DFT results

- Y2ScAu2 (space group P4/mbm), neutral interstitial O atom, cell size N_atoms = 30: DFT-HSE06 D(E) averaged from about 0.4 eV below to about 0.4 eV above EF 0.844 states/eV per atom
- Pb2Cd6Se4Te3S (space group Fmm2): DFT-r2SCAN effective mass of electrons 0.27 m₀
- CaLaPt2Ni6B2 (space group P6/mmm), neutral La-on-Pt antisite, 36-atom cell, from the pure elements: DFT-HSE06 (remark: doubtful: it includes the strain energy of another functional's geometry) formation energy 1.0 eV
- Gd2AgZn (space group P4/mmm): DFT-r2SCAN atomic volume 24 Å³/atom
- NbAu2Zn3 (space group P4/mmm), (110) slab, film 8.1 angstroms in thickness: DFT-PBEsol WF 4.5 eV
- Ti2Mn2IrCoGe2 (space group P-4m2), Fe substituting for Co, 1 of 4 replaced: DFT-r2SCAN unit-cell parameter a 4.146 angstrom, lattice constant c 5.896 angstrom, average nearest-neighbor distance at the 8-coordinate dopant site 2.495 angstrom, per-atom volume change ΔV/V0 -0.034 %
- Ag2H2F5 (space group Immm), (010) slab, film 7.2 angstroms in thickness: DFT-r2SCAN WF 7.2 eV
- RhGa4 (space group P-42_1c), (101) slab, film 7.9 angstroms in thickness: MS-B86bl WF 3.8 eV
- NbB3 (space group C2/c), Ta substituting for Nb, dopant: Ta, 25%: vdW-DF3-opt2 D(E) averaged from about 0.4 eV below to about 0.4 eV above EF 0.243 states/eV per atom
- Ti2NbCN2 (space group I4mm), (110) slab, film 8.6 angstroms in thickness: HSE12+SOC WF 2.9 eV
- ordered Cd0.25Hg0.5Zn0.25S (space group R3m), Al substituting for Zn, 1 of 4 replaced: vdW-DF3-opt1 calculated HOMO-LUMO energy gap ΔEHL 0.000 eV
- Cs2TaBr4I2 (space group I4/mmm): DFT-PBEsol E_f -1.4 eV atom⁻¹
- Ta3Ti2C5 (space group R-3m), neutral C vacancy defect (next to 3 Ta and 3 Ti), cell size N_atoms = 40: r²SCAN+SOC D(E) averaged from about 0.4 eV below to about 0.4 eV above EF 0.278 states/eV per atom
- gamma-MnSe, (10-10) slab, film 7.2 angstroms in thickness: SCAN+rVV10 (remark: not the ground state) net spin moment 2.5 μB/atom
- ScZr2In3 (space group Cmmm): PET-OMat-S (machine-learned potential) compression modulus 81 GPa
- ZrAu2, slab cut parallel to the (100) plane, thickness ≈ 7 Å, Cu substituted for the outermost Au: DFT-PBEsol D(E) averaged from about 0.2 eV below to about 0.2 eV above EF 0.689 states/eV per atom, DOS spin polarization near EF 22.41 %, max. atomic spin moment ms 0.390 μB